Calculated properties

We ran r2SCAN on P bound to the Ni vacancy in trinickel silicide (Pm-3m, #221) (P next to 11 Ni and 1 Si, one Si atom moved from its own site to a site of Ni) and found that its shortest P-Ni distance is 2.28 Å, its shortest P-Si distance is 2.69 Å and its distance of P from the nearest ideal Si site (a vacated one) is 0.21 Å.
We ran r2SCAN on P on the Si site at the (111) twin boundary in MnP-type NiSi (0.88 solute atoms per nm²) and found that its shortest P-Ni distance is 2.20 Å, its shortest P-Si distance is 2.20 Å and its expansion normal to the boundary, relative to the clean one is -0.01 Å.